DFT results

We ran r2SCAN on the Si_Ge–As_Ge pair in diamond-cubic germanium and found that its lowest calculated energy vs. the NN pair (charge +1, separation 4.01 Å) is 0.00 eV, its lowest calculated energy vs. the NN pair (charge +1, separation 4.71 Å) is -0.01 eV and its lowest calculated energy vs. the NN pair (charge +1, separation 5.68 Å) is -0.01 eV.
We ran r2SCAN on Mo on W's site next to a vacancy of S in 2H-WS2 [P63/mmc] and found that its lowest calculated energy vs. the NN pair (charge 0, separation 3.96 Å) is 0.02 eV, its lowest calculated energy vs. the NN pair (charge 0, separation 4.6 Å) is 0.01 eV and its lowest calculated energy vs. the NN pair (charge 0, separation 5.06 Å) is -0.02 eV.
When the Ge_C–Be_C pair in cubic diamond (carbon) is calculated with r2SCAN, the lowest calculated energy vs. the NN pair (charge -2, separation 2.52 Å) is -1.67 eV, the lowest calculated energy vs. the NN pair (charge -2, separation 2.95 Å) is -1.65 eV and the lowest calculated energy vs. the NN pair (charge -2, separation 3.56 Å) is -1.39 eV.
When the F_O–F_O pair in wurtzite zinc oxide [P6_3mc] is calculated with r2SCAN, the lowest calculated energy vs. the NN pair (charge +2, separation 4.56 Å) is -0.18 eV.
We ran r2SCAN on the Ta_Hf–N_O pair in monoclinic hafnium oxide [P2_1/c] and found that its lowest calculated energy vs. the NN pair (charge 0, separation 4.6 Å) is 0.40 eV and its lowest calculated energy vs. the NN pair (charge 0, separation 4.92 Å) is 0.43 eV.
When the Ga_Zr–Al_Zr pair in m-zirconia is calculated with r2SCAN, the lowest calculated energy vs. the NN pair (charge -2, separation 4.56 Å) is 0.13 eV.
We ran r2SCAN on the Mo_In–Ge_In pair in c-indium oxide and found that its lowest calculated energy vs. the NN pair (charge +4, separation 5.08 Å) is 0.28 eV and its lowest calculated energy vs. the NN pair (charge +4, separation 5.13 Å) is 0.29 eV.
We ran r2SCAN on the V_N–B_Ga pair in hexagonal gallium nitride and found that its lowest calculated energy vs. the NN pair (charge +3, separation 3.23 Å) is 1.63 eV, its lowest calculated energy vs. the NN pair (charge +3, separation 3.73 Å) is 1.42 eV, its lowest calculated energy vs. the NN pair (charge +3, separation 3.74 Å) is 1.38 eV and its lowest calculated energy vs. the NN pair (charge +3, separation 4.54 Å) is 1.39 eV.